| Formula | Symmetry | Case | Functional | Remark | Result |
|---|---|---|---|---|---|
| Ag$_2$Si | Immm | - | r2SCAN | - | volumetric mass density 8.137 g/cm^3; average nearest-neighbor distance 2.769 Å; a-axis length 2.961 Å; cell length b 4.045 Å; cell length c 8.307 Å; mean distance d$_{avg}$ of the 12 nearest atoms from the Ag site 2.864 Å |
| Ti$_2$ZrLuP$_2$ | I4mm | -1.5% (001) biaxial strain | r²SCAN+D3(BJ) | - | mean atomic volume 16.4 Å³ per atom |
| BiLi$_2$Na | Immm | - | WC | - | mean atomic volume 21.2 Å³ per atom |
| ZrAuAg | I4mm | - | PBEsol | - | calculated bandgap 0.00 eV |
| RuVSi | I4mm | - | PET-OMat-S (machine-learned potential) | - | isotropic shear modulus μ (Hill approximation) 84.80 GPa; E$_{Hill}$ 224.3 GPa; single-crystal elastic constant C11 344.7 GPa; single-crystal elastic constant C12 140.0 GPa; single-crystal elastic constant C13 171.4 GPa; single-crystal elastic constant C33 251.2 GPa |
| half-Heusler RhZrSb | - | - | HSE06 | - | calculated bandgap 1.56 eV |
| MoSiGe | P3212 | - | HSE06 | - | calculated minimum direct energy gap 0.962 eV |
| CuNi$_4$Sc | F$\bar{4}$3m | at a pressure of 4 GPa | HSE06 | - | calculated bandgap 0.00 eV |
| In$_3$AuAs$_2$Te$_2$ | P$\bar{4}$m2 | at a pressure of 4 GPa | HISS | - | calculated bandgap 0.49 eV |
| InLa$_2$Si | Fm$\bar{3}$m | - | SevenNet-0 (machine-learned potential) | - | mean atomic volume 28.6 Å³ per atom |
| CuCsS | Cmcm | - | HSE06 | - | calculated bandgap 2.70 eV |
| AlCu$_2$Ti | F$\bar{4}$3m | at the lattice parameters of TiCu$_2$Ga | LAK | - | calculated bandgap 0.00 eV |
| WMgO$_4$ | P2$_1$/c | - | LDA | doubtful | hole effective mass (harmonic mean over directions) 3.188 m₀ |
| Zr$_3$S$_5$Te | P3m1 | at a pressure of 3 GPa | HSE06+D3(BJ) | - | mean atomic volume 21.2 Å³ per atom |
| SnRh$_2$Mg$_4$Ge | P$\bar{6}$m2 | - | PET-MAD-S 1.6 (machine-learned potential) | - | mean atomic volume 18.3 Å³ per atom |
| Bi$_2$BaO$_4$ | R$\bar{3}$m | - | HSE06+D3 | - | calculated bandgap 3.29 eV |